DFT results

Formula; Space group; Case; Theory; Remark; Result; experiment
Zr2IrZn; Fm-3m, cubic; -; r2SCAN; -; "shear modulus 20 GPa; Young's modulus 58 GPa"; -
IrZn15; P-6m2, hexagonal; -; r2SCAN; -; "density 8.75 g/cm³; energy above competing phases 28 meV/atom; cohesive energy 1.90 eV/atom; states at Fermi level 0.21 per eV per atom"; -
Rb8Ta6O19; R-3; (11-20) surface; r2SCAN; perhaps lowered by a distortion; surface energy 0.3 J/m²; -
CuHg2InSe4; Cm, monoclinic; Li at an interstitial site (Li_i); the study of a defect (r2SCAN+rVV10, against HSE06's band edges); -; "defect's formation energy in mid-gap, under the growth that favours it 0.16 eV; interstitial's formation energy in mid-gap, from its element -1.80 eV"; -
VSbO4; Pbcn; (010) surface; r2SCAN+rVV10; "about 0.8 eV less on a face of like energy; the crystal distorts in a learned potential"; "semilocal electron affinity 5.27 eV; semilocal ionisation energy 7.59 eV"; -
Pb3SiO5; P21, monoclinic; -; r2SCAN; -; "shear modulus 29 GPa; Young's modulus 68 GPa"; -
Hf4Co7Ge6; Im-3m, cubic; (2 1 1) slab; r2SCAN; on (211), with the saddle 0.75 eV below the gas; barrier to splitting gaseous NH3 in r2SCAN 0.00 eV; -
LiMg3Rh2; Fd-3m, cubic; -; r2SCAN; -; volume 16 Å³ per atom; -
chalcopyrite ZnGeP2; I-42d, tetragonal; -; evGW0; -; theoretical band gap 2.1 eV; band gap 2.2 eV
CaYAlO4; R3m, rhombohedral; -; r2SCAN; -; bulk modulus 140 GPa; -
K2CuVSe4; Fddd, orthorhombic; temperature: 300, doping: 20; scattering in proportion to the density of states in r2SCAN with spin-orbit coupling; -; "Seebeck coefficient with 10²⁰ electrons per cm³ at 300 K, with scattering in proportion to the density of states -240 μV/K; Seebeck coefficient with 10²⁰ holes per cm³ at 300 K, with scattering in proportion to the density of states 217 μV/K"; -
Ni2Mn3O8; Pmn21, orthorhombic; -; r2SCAN+U+rVV10; -; "shear modulus 74 GPa; Young's modulus 196 GPa"; -